Calculated properties

OH-terminated α-cristobalite SiO$_{2}$(101) with 4.9 single Si-OH groups per nm², band of the O-H stretch of weakly hydrogen-bonded OH bonded to Si (the lower in wavenumber of 2 such; 2 modes per cell) at the reacting site before the step O-H* + SiMe2(NMe2)2 → O-SiMe2(NMe2)* + HNMe2, 1.6 nm² cell
functional: DFT (PBEsol)
mean internuclear distance r of the bonds taking part in the stretch: 0.985 Å